Computed values

ZrO2 in the tetragonal P42/nmc structure with Ni replacing 6.25% of the cations, charge-balanced by vacancies on 3.12% of the O sites (zero stress, one Zr30Ni2O62 special quasirandom structure (SQS)) was studied in r²SCAN+rVV10, where its average dynamical charge of Ni, Born (transverse) equals 2.16 e, its average dynamical charge of Zr, Born (transverse) equals 5.37 e and its average dynamical charge of O, Born (transverse) equals -2.67 e.